DFT results

According to HSE06 on r²SCAN+rVV10 geometries, a free-standing (100) film of 6 cation layers cut from polar orthorhombic (Pca21) ZrO2 (polar axis c, with 2 H2O taken up on each face per 26 Å² cell) (remark: not checked against measurements) has a total energy referenced to the bulk monoclinic (P21/c) crystal and isolated H2O molecules at T = 0 K of 59.1 meV per cation and an E(parent bulk) − E(monoclinic P21/c bulk) of 62.7 meV per cation.
According to PBEsol on r²SCAN+rVV10 geometries, a substrate-free Hf0.5Zr0.5O2 film with a thickness of 6 cation layers, cut parallel to the (100) plane of the polar Pca21 crystal (P ∥ c, alternating Hf/Zr planes, 2 H2O(ads)/26 Å² on each face) (remark: not checked against measurements) has a total energy referenced to the bulk monoclinic (P21/c) crystal and isolated H2O molecules at T = 0 K of 18.5 meV per cation and an E(parent bulk) − E(monoclinic P21/c bulk) of 55.2 meV per cation.
According to LDA on r²SCAN+rVV10 geometries, a free-standing (110) film of 8 cation layers cut from monoclinic (P21/c) HfO2 (with 4 H2O taken up on each face per 38 Å² cell) (remark: not checked against measurements) has a total energy referenced to the bulk monoclinic (P21/c) crystal and isolated H2O molecules at T = 0 K of -341.1 meV per cation.